Task: estimate the DFT-LDA result for MgCuSi in P4/nmm.
Answer: density of states within about 0.2 eV of the Fermi energy 0.275 states/eV per atom

Task: estimate the WC result for AlAgCu₂ in P2/m (using the NiAgCu₂ cell parameters).
Answer: density of states within about 0.2 eV of the Fermi energy 0.289 states/eV per atom and average vF 8.971 10⁵ m/s

Task: estimate the HSE06 hybrid DFT result for MoPt2-type VPt2 in Immm (-1.5% biaxial strain in the (010) plane).
Answer: density of states within about 0.2 eV of the Fermi energy 0.467 states/eV per atom, average vF 6.854 10⁵ m/s, elastic strain energy 7.152 meV/atom and direction-averaged in-plane stress σip (positive for tension) -5.828 GPa

Q: What does HSE06 hybrid DFT give for ZrTi₂N in Cmmm?
A: The density of states within about 0.2 eV of the Fermi energy is 0.285 states/eV per atom and the average vF is 4.934 10⁵ m/s.

Q: What does DFT (PBEsol) give for YAuCu in I4mm?
A: The density of states within about 0.2 eV of the Fermi energy is 0.381 states/eV per atom, the average vF is 6.101 10⁵ m/s, the shear modulus (VRH average) is 30.92 GPa, the isotropic Young's modulus in the Voigt–Reuss–Hill (VRH) scheme is 84.38 GPa, the elastic stiffness constant C11 is 124.1 GPa and the elastic stiffness constant C12 is 80.89 GPa.

Task: estimate the r2SCAN meta-GGA result for Ti2Pt2NiCuAl2 in P-4m2 (at 2.5 GPa).
Answer: density of states within about 0.2 eV of the Fermi energy 0.591 states/eV per atom

Q: What does HSE06 hybrid DFT give for MoW₂ in Cmme?
A: The density of states within about 0.2 eV of the Fermi energy is 0.345 states/eV per atom.

Task: estimate the DFT-LDA result for HfTiSe₄ in P2/m (ε_biax = -2% in the (100) plane).
Answer: density of states within about 0.2 eV of the Fermi energy 0.271 states/eV per atom, elastic strain energy 8.201 meV/atom and direction-averaged in-plane stress σip (positive for tension) -2.992 GPa

Q: What does DFT-LDA give for Al2SbAs in P4/mmm (+1.2% uniaxial strain along [110])?
A: The density of states within about 0.2 eV of the Fermi energy is 0.524 states/eV per atom and the average vF is 6.245 10⁵ m/s.

Task: estimate the r2SCAN meta-GGA result for SrFe₂Sb₂ in P-3m1 (using the SrMn₂Sb₂ cell parameters) (remark: doubtful: it relaxed to a cell whose proportions differ from the given one's by over 8%).
Answer: density of states within about 0.2 eV of the Fermi energy 0.776 states/eV per atom, spin polarization near EF -49.28 % and maximum site-projected spin moment 3.398 μB

Task: estimate the DFT (PBEsol) result for SnGe₃ in P-4m2 (+3.38% [110]/[001] shear strain).
Answer: density of states within about 0.2 eV of the Fermi energy 0.066 states/eV per atom, elastic strain energy 4.106 meV/atom and shear stress component 1.506 GPa

Q: What does r2SCAN meta-GGA give for WRuNi₂ in I-4m2?
A: The density of states within about 0.2 eV of the Fermi energy is 0.791 states/eV per atom and the average vF is 3.030 10⁵ m/s.